Calculated properties

crystal	method	interface energy [J/m²]
Zr3Au on CdZnTe2(110)	DFT-r2SCAN	0.15
interface between Nb5Si3 and Si(001), with S segregated at the interface	DFT-r2SCAN	1.27
ScPd3 on InP(001)	DFT-r2SCAN	0.27
interface between TaSi2 and GaSb(110)	DFT-r2SCAN	1.61